DFT results

Within HSE06 hybrid DFT, the tin–niobium complex (Sn_Hf–Nb_Hf) in monoclinic hafnium oxide (charge -2, spin 1/2, about C1 symmetry, nucleus: O with 1 Hf at 2.01 Å, 1 Nb at 2.02 Å and 1 Sn at 2.25 Å, 2.02 Å from the atom with the most spin) is found to have an a_iso(¹⁷O) of 4.29 MHz, a ¹⁷O dipolar hyperfine coupling T (A∥ = a_iso + 2T) of -5.06 MHz, an eQV_zz/h at the ¹⁷O nucleus of 2.02 MHz, an EFG asymmetry parameter η of 0.34, a local spin population from Voronoi analysis of 0.041 electrons and a site-projected net spin of p character (PAW sphere) of 0.009 electrons.